formula	symmetry	system	method	remark	result
non-crystalline In-Ga oxide of metal composition In:Ga = 2:1	-	Ga atom (bonded to 5 O; 3.75 Å from the defect) at an O vacancy holding one H (charge -1; as H on metal; the missing O was bonded to 2 In and 1 Ga; nearest metals In at 1.4 Å, In at 1.9 Å, Ga at 2.2 Å, In at 3.4 Å and In at 3.4 Å)	DFT-r2SCAN	such values missed their lab check; a learned potential made the glass; metals trap two of the electrons, and in HSE06 such forms are almost never as stable as charge +1	⁷¹Ga quadrupolar coupling constant C_Q 27.1 MHz; quadrupolar asymmetry parameter η_Q 0.61
CCHCHC(a) → 2 CHC(a) over the Al/Ni-terminated NiAl(110) facet	-	-	harmonic transition-state theory on optB88-vdW//rev-vdW-DF2	the same calculation in rev-vdW-DF2 missed its lab check on barriers	log10 of the forward rate constant in s⁻¹ at 200 °C -2.0; log10 of the forward rate constant in s⁻¹ at 300 °C 0.6; log10 of the forward rate constant in s⁻¹ at 400 °C 2.4; log₁₀(k_−1/s⁻¹), reverse step, per site with θ = 1 for each reacting adsorbate, T = 300 °C 2.6
gas-phase dissociation MoCl(PMe3) → MoCl + PMe3	-	-	ωB97M-V//ωB97X-D3(BJ)	not checked against measurements	bond strength (BDE, 0 K) 1.59 eV
gaseous Mg(OH)(OMe)	-	name: hydroxo(methoxo)magnesium	binary-encounter-Bethe (BEB) theory on Hartree-Fock orbitals with an ωB97M-V threshold	not checked against measurements	peak total electron-impact ionisation cross-section 9.10 Å²; electron energy at the ionization cross section maximum 80 eV
gaseous Al(SiMe3)Cl	-	name: chloro(trimethylsilyl)aluminium	ωB97M-V//ωB97X-D3(BJ)	-	excess-electron MO fraction outside the free atoms' occupied AO shells (optimized anion) 6 %; r_rms (added-electron orbital, anion at its optimized geometry) 2.3 Å
Si	Fd-3m	in tension along [110], other stresses relaxed	DFT-r2SCAN	-	ε_trans (⊥ load, ⊥ [001]) at ε_axial = +15% -0.6 %; ε_trans (⊥ load, ⊥ [001]) at ε_axial = +17.5% -0.6 %; ε_trans (⊥ load, ⊥ [001]) at ε_axial = +20% -0.6 %; ε_trans (⊥ load, ⊥ [001]) at ε_axial = +22.5% -0.5 %; ε_trans (⊥ load, ⊥ [001]) at ε_axial = +25% -0.7 %; ε_trans (⊥ load, ⊥ [001]) at ε_axial = +27.5% -0.8 %
bixbyite In2O3	Ia-3	vacancy of In, charge +1, spin 1, on the In site with 6 O at a mean 2.19 Å, about C1 symmetry, nucleus: In with 6 O at 2.07 to 2.29 Å, 2.29 Å from the atom with the most spin	DD-PBE0 on HSE06 geometries	a lower, rearranged state exists; the state is in doubt	∫(ρ↑ − ρ↓) dV over the atom's Voronoi cell -0.004 electrons
gas-phase reaction Al(CH3CH(CH2)CH3)2(N(CH3)2) → Al(CH3CH(CH2)CH3)(CH3CHCH2)(N(CH3)2) + CH3	-	-	a collision-limit estimate on CCSD(T)//PBE0-D3(BJ) with Lindemann falloff	not checked against measurements	log10 of an upper bound on the rate constant in s⁻¹ at 300 °C, in 100 Pa of N2 -11.4
an O vacancy near the interface of amorphous HfO2 on amorphous InGa3Zn2O8	-	5.0 Å into the amorphous InGa3Zn2O8 from interface 1, at a site bonded to 2 Ga + 1 Zn	HISS	one site in one model; a metastable level in HSE06; the glass itself may hold the carrier; the same calculation in HSE06 missed its lab check	E(+1/0) − E_V, with E_V of amorphous InGa3Zn2O8 3.29 eV
Ge	-	vanadium on a lattice site, charge -1, 2 unpaired electrons	DFT-PBEsol	from a small supercell, whose images affect the defect strongly	V–Ge interatomic distance (4 closest Ge neighbours) 2.44 Å
H-terminated Si0.5Ge0.5(001)-(2×1), pseudomorphically strained to Si (−2.0%)	-	reaction H* + H* → H2(g) (recombinative desorption) at the two atoms of one dimer (Si-H and Si-H), 2.36 nm² cell	rev-vdW-DF2//r2SCAN+rVV10	r2SCAN+rVV10 missed its lab check on barriers; one random arrangement of the alloy	activation energy barrier (E_a) 2.48 eV; barrier for the back reaction of the adsorbed products 0.68 eV
alpha-quartz GeO2	P3121	interstitial Li	DD-RSH-CAM	a lower state may be missing; the host's gap may be too wide; this method missed its lab check	(+1/0) donor level above the valence band 8.18 eV; (+1/0) donor level below the conduction band 0.48 eV
the reaction CH3NC(CH2)NCH3* → CH3NCNCH3* + CH2* on Si-terminated CoSi2(111) precovered with 16.1 Si per nm²	-	1.12 nm² cell	rev-vdW-DF2	not checked against measurements	surface reaction energy ΔE, each adsorbate in its own cell 1.13 eV
the first transition state in the aqueous cleavage of the Si-O bond of Si(CH3)(OH)2-OSiH3 (a cluster model of a low-k organosilicate) by H3PO4	-	3 further explicit waters, etchant at 1 mol/L, associative path; at this point: Si-O forms	B3LYP-D4/C-PCM	-	Si–O distance to the leaving group 1.685 Å; imaginary frequency (absolute value) 104 cm⁻¹; length of the partially formed Si-O bond 2.281 Å; angle of the bond being formed to the leaving-group bond 174 deg
non-crystalline Si3N4 with 4.3 surface NH2 and 4.3 surface NH per square nanometer	-	reaction NH2* + triazole → C2H2N3* + NH3 (triazole = 1,2,4-triazole), 1.16 nm² cell	rev-vdW-DF2//r2SCAN+rVV10	r2SCAN+rVV10 missed its lab check on barriers; a lower path may exist; its edge-sharing tetrahedra may be unusually reactive; one patch of a glass that a learned potential made; the slab has a lower form	activation barrier from the adsorbed state 1.33 eV; transition-state energy relative to the separated reactants 0.30 eV
Pca21-phase ZrO2 with Mo on 6.25% and vacancies on 3.12% of the cation sites, the vacancies compensating the dopant charge	-	stress-free, one quasi-random Zr29Mo2O64 cell, single domain, axis 1 the long one and 3 along the polarization as counted from fluorite	DFT (LDA)	not checked against measurements	elastic stiffness constant C11 353 GPa; elastic stiffness constant C22 350 GPa; elastic stiffness constant C33 330 GPa; elastic stiffness constant C23 120 GPa; elastic stiffness constant C13 110 GPa; elastic stiffness constant C12 146 GPa
gas-phase protolysis Cu(iPr-amd) + N2H4 → Cu(NH2NH) + HiPr-amd	-	HiPr-amd: N,N'-diisopropylacetamidine, iPr-amd: N,N'-diisopropylacetamidinate	ωB97X-D3(BJ)	-	reaction entropy ΔS_r (298 K, 1 bar) 19.1 J/(mol K); zero-point vibrational energy contribution to the heat of reaction 1.0 kJ/mol
Pd2Si(10-10) surface	P-62m	outer planes as cut: Pd2Si/Pd/Si/Pd at depths of 0.0/1.5/1.9/2.2 Å	optB88-vdW//rev-vdW-DF2	not checked against measurements	surface energy per unit area 1.5 J/m^2
monoclinic ZrO2	-	tungsten at the zirconium position (W_Zr), net spin 1 μB at charge +1 and 2 μB at charge 0	DD-r2SCAN	the host also self-traps holes; from an extrapolated curve; such barriers missed their lab check, and real ones can be far lower	classical barrier for hole capture at charge state 0 (configuration-coordinate diagram) 2.48 eV
low-density amorphous InGaZnO4 (5.53 g/cm³)	-	Zn atom (bonded to 4 O; 2.37 Å from the defect) at interstitial H (charge +1; as a hydroxyl; nearest metals Zn at 2.4 Å, Zn at 2.4 Å, Zn at 2.4 Å, Ga at 2.4 Å and In at 2.7 Å)	HSE06 on r2SCAN geometries	such values missed their lab check; a learned potential made the glass	QCC C_Q for Zn-67 25.7 MHz
non-crystalline Ga-Zn oxide of metal composition Ga:Zn = 2:1	-	O atom (bonded to 3 Ga at 1.86 to 1.92 Å) (the 2nd highest in coupling of 3 such), defect-free, quenched sample 1	r2SCAN with semicore states	such values missed their lab check; a learned potential made the glass	¹⁷O QCC (C_Q) 6.12 MHz
alpha-GeSe	-	nitrogen at the selenium position (N_Se)	DD-RSH-CAM	a charge may not be stable; this method missed its lab check	maximum stable charge state 1 e
3C-SiC	F-43m	K on Si's site, charge +1, 2 unpaired electrons, no free-carrier scattering	PBEsol (partly with r2SCAN force constants) + T-matrix and Boltzmann transport	the same calculation in r2SCAN missed its lab check on dopants that give free carriers; the defect's scattering is probably a little low; leaves out scattering by the defect's spin or reorientation; may not be converged in the phonon mesh	defect concentration for a 10% reduction in lattice thermal conductivity at 300 K 1.8e+18 cm^-3; defect concentration for a 50% reduction in lattice thermal conductivity at 300 K 4e+19 cm^-3
reaction ring-C6* → chain-C6* on Ni-terminated δ-Ni2Si(100) (axes b < a < c)	-	chain-C6: a chain of bare carbon atoms, ring-C6: a ring of bare carbon atoms	optB88-vdW//rev-vdW-DF2	not checked against measurements	surface reaction energy ΔE, each adsorbate in its own cell -1.67 eV